DFT results

When CeVO$_3$ (Pnma) is calculated with harmonic phonons (r²SCAN+U, with PBEsol+U's Born charges), the lowest optical phonon at Γ (negative if imaginary) by r2SCAN+U is 87 cm⁻¹, the mean phonon frequency by r2SCAN+U is 327 cm⁻¹, the zero-point energy by r2SCAN+U is 60.8 meV per atom, the top of the phonon spectrum by r2SCAN+U is 677 cm⁻¹, the root-mean-square displacement of V along one axis at 0 K by r2SCAN+U is 0.0359 Å and the mean force constant of V by r2SCAN+U is 319 N/m.
When TiBO$_3$ (C2/c) is calculated with harmonic phonons (r²SCAN+U, with PBEsol+U's Born charges), the lowest optical phonon at Γ (negative if imaginary) by r2SCAN+U is 213 cm⁻¹, the highest phonon at Γ without the LO shift by r2SCAN+U is 1225 cm⁻¹, the lowest phonon among the waves that double the cell (negative if imaginary) by r2SCAN+U is 130 cm⁻¹, the most imaginary phonon (negative, or 0 if there is none) by r2SCAN+U is 0 cm⁻¹, the highest phonon by r2SCAN+U is 1380 cm⁻¹ and the mean phonon frequency by r2SCAN+U is 542 cm⁻¹.
We ran harmonic phonons (r²SCAN+U, with PBEsol+U's Born charges) on Fe8O9 (P-1) and found that its lowest optical phonon at Γ (negative if imaginary) by r2SCAN+U is 98 cm⁻¹, its mean phonon frequency by r2SCAN+U is 306 cm⁻¹, its zero-point energy by r2SCAN+U is 56.9 meV per atom, its top of the phonon spectrum by r2SCAN+U is 577 cm⁻¹, its root-mean-square displacement of Fe along one axis at 0 K by r2SCAN+U is 0.0419 Å and its mean force constant of Fe by r2SCAN+U is 169 N/m.
We ran r²SCAN+U, harmonic on CaCu$_2$O$_2$ (I4$_1$/amd) and found that its lowest optical phonon at Γ (negative if imaginary) by r2SCAN+U is 49 cm⁻¹, its highest phonon at Γ without the LO shift by r2SCAN+U is 623 cm⁻¹, its lowest phonon among the waves that double the cell (negative if imaginary) by r2SCAN+U is -23 cm⁻¹, its most imaginary phonon (negative, or 0 if there is none) by r2SCAN+U is -23 cm⁻¹ and its top of the phonon spectrum by r2SCAN+U is 688 cm⁻¹.
We ran harmonic phonons (r²SCAN+U, with PBEsol+U's Born charges) on Li$_7$V$_2$O$_6$F$_3$ (C2/m) and found that its lowest optical phonon at Γ (negative if imaginary) by r2SCAN+U is 80 cm⁻¹, its mean phonon frequency by r2SCAN+U is 372 cm⁻¹, its zero-point energy by r2SCAN+U is 69.1 meV per atom, its top of the phonon spectrum by r2SCAN+U is 790 cm⁻¹ and its harmonic heat capacity per volume at 298 K by r2SCAN+U is 3.76 MJ/(m³·K).
We ran r²SCAN+U, harmonic on Ac2CuO4 (I4/mmm) and found that its lowest optical phonon at Γ (negative if imaginary) by r2SCAN+U is 100 cm⁻¹, its highest phonon at Γ without the LO shift by r2SCAN+U is 481 cm⁻¹, its lowest phonon among the waves that double the cell (negative if imaginary) by r2SCAN+U is 48 cm⁻¹, its most imaginary phonon (negative, or 0 if there is none) by r2SCAN+U is 0 cm⁻¹, its top of the phonon spectrum by r2SCAN+U is 537 cm⁻¹ and its mean phonon frequency by r2SCAN+U is 247 cm⁻¹.
We ran harmonic phonons (r²SCAN+U, with PBEsol+U's Born charges) on MgW$_4$O$_{12}$ (P1) and found that its lowest optical phonon at Γ (negative if imaginary) by r2SCAN+U is 63 cm⁻¹, its mean phonon frequency by r2SCAN+U is 383 cm⁻¹, its zero-point energy by r2SCAN+U is 71.3 meV per atom, its top of the phonon spectrum by r2SCAN+U is 972 cm⁻¹ and its harmonic heat capacity per volume at 298 K by r2SCAN+U is 2.52 MJ/(m³·K).
We ran harmonic phonons (r²SCAN+U, with PBEsol+U's Born charges) on CaV$_2$O$_4$ (C222$_1$) and found that its lowest optical phonon at Γ (negative if imaginary) by r2SCAN+U is 110 cm⁻¹, its highest phonon at Γ without the LO shift by r2SCAN+U is 644 cm⁻¹, its lowest phonon among the waves that double the cell (negative if imaginary) by r2SCAN+U is 71 cm⁻¹, its most imaginary phonon (negative, or 0 if there is none) by r2SCAN+U is 0 cm⁻¹, its top of the phonon spectrum by r2SCAN+U is 656 cm⁻¹ and its mean phonon frequency by r2SCAN+U is 367 cm⁻¹.
We ran harmonic phonons (r²SCAN+U, with PBEsol+U's Born charges) on α-Cr$_2$O$_3$ and found that its lowest optical phonon at Γ (negative if imaginary) by r2SCAN+U is 259 cm⁻¹, its highest phonon at Γ without the LO shift by r2SCAN+U is 678 cm⁻¹, its lowest phonon among the waves that double the cell (negative if imaginary) by r2SCAN+U is 154 cm⁻¹, its most imaginary phonon (negative, or 0 if there is none) by r2SCAN+U is 0 cm⁻¹, its top of the phonon spectrum by r2SCAN+U is 704 cm⁻¹ and its mean phonon frequency by r2SCAN+U is 427 cm⁻¹.
We ran harmonic phonons (r²SCAN+U+rVV10, with PBEsol+U's Born charges) on WCl3 (P63/mcm) and found that its lowest optical phonon at Γ (negative if imaginary) by r2SCAN+U is 79 cm⁻¹, its highest phonon at Γ without the LO shift by r2SCAN+U is 323 cm⁻¹, its lowest phonon among the waves that double the cell (negative if imaginary) by r2SCAN+U is 9 cm⁻¹, its most imaginary phonon (negative, or 0 if there is none) by r2SCAN+U is 0 cm⁻¹, its top of the phonon spectrum by r2SCAN+U is 331 cm⁻¹ and its mean phonon frequency by r2SCAN+U is 185 cm⁻¹.
When manganochromite (MnCr$_2$O$_4$) (element: Cr) is calculated with harmonic phonons (r²SCAN+U, with PBEsol+U's Born charges), the lowest optical phonon at Γ (negative if imaginary) by r2SCAN+U is 193 cm⁻¹, the highest phonon at Γ without the LO shift by r2SCAN+U is 683 cm⁻¹, the lowest phonon among the waves that double the cell (negative if imaginary) by r2SCAN+U is 99 cm⁻¹, the most imaginary phonon (negative, or 0 if there is none) by r2SCAN+U is 0 cm⁻¹, the top of the phonon spectrum by r2SCAN+U is 683 cm⁻¹ and the mean phonon frequency by r2SCAN+U is 397 cm⁻¹.
We ran r²SCAN+U, harmonic on AlVO$_4$ (P$\bar{1}$) (element: V) and found that its lowest optical phonon at Γ (negative if imaginary) by r2SCAN+U is 100 cm⁻¹, its highest phonon at Γ without the LO shift by r2SCAN+U is 1057 cm⁻¹, its lowest phonon among the waves that double the cell (negative if imaginary) by r2SCAN+U is 63 cm⁻¹, its most imaginary phonon (negative, or 0 if there is none) by r2SCAN+U is 0 cm⁻¹, its top of the phonon spectrum by r2SCAN+U is 1083 cm⁻¹ and its mean phonon frequency by r2SCAN+U is 458 cm⁻¹.
We ran harmonic phonons (r²SCAN+U, with PBEsol+U's Born charges) on FeSb(P$_2$O$_7$)$_2$ (Pna2$_1$) and found that its lowest optical phonon at Γ (negative if imaginary) by r2SCAN+U is 56 cm⁻¹, its mean phonon frequency by r2SCAN+U is 522 cm⁻¹, its zero-point energy by r2SCAN+U is 97.2 meV per atom, its top of the phonon spectrum by r2SCAN+U is 1301 cm⁻¹, its root-mean-square displacement of Fe along one axis at 0 K by r2SCAN+U is 0.0407 Å and its mean force constant of Fe by r2SCAN+U is 238 N/m.
We ran r²SCAN+U, harmonic on Ti3O4 (Pnma) and found that its lowest optical phonon at Γ (negative if imaginary) by r2SCAN+U is 129 cm⁻¹, its highest phonon at Γ without the LO shift by r2SCAN+U is 633 cm⁻¹, its lowest phonon among the waves that double the cell (negative if imaginary) by r2SCAN+U is 78 cm⁻¹, its most imaginary phonon (negative, or 0 if there is none) by r2SCAN+U is 0 cm⁻¹, its top of the phonon spectrum by r2SCAN+U is 637 cm⁻¹ and its mean phonon frequency by r2SCAN+U is 392 cm⁻¹.